Simulation summary

When R3m-structured InGaZnO4 with 4.9×10²⁰ Zr atoms per cubic centimeter in place of 4% of its In atoms (non-SOC calculation, crystal with distinct Ga and Zn layers, ordered array of charge-neutral dopants, undoped lattice constants from r2SCAN) is calculated with TASK on r2SCAN geometries (remark: not checked against measurements), the mean energy of the lowest Zr d manifold in the conduction band above the VB edge is 4.84 eV, the bottom of the lowest Zr d level in the conduction band, above the valence band edge is 4.64 eV, the lowest Zr d conduction-band resonance, upper edge above the VBM is 5.05 eV, the filling fraction of the lowest-lying Zr d state in the conduction band is 0.0 % and the percentage of the lowest Zr d level in the conduction band residing on Zr is 55 %.